DFT-r2SCAN predicts that a pair made of Hf on the Si site and interstitial H in alpha-quartz silicon(IV) oxide (charge -1, C1 symmetry, local vibrational mode: the 4th highest of 4, mostly of atoms other than the defect's H, in a phonon gap) (remark: its lab check passed, but had no case like this) has a harmonic vibrational frequency of 913 cm⁻¹.

rev-vdW-DF2 gives the band of the torsion of SiH bonded to Ge (mixed with the bend of H bonded to two Si; one mode per cell) at the reacting site after the step SiH2Cl* → SiH* + HCl(g) (at two bonded surface atoms (Ge-SiH2Cl and Ge-H)) on Si(110) surface with all other sites capped by H (1.3 nm² supercell) (remark: the product may have lower forms) a harmonic frequency of 520 cm⁻¹.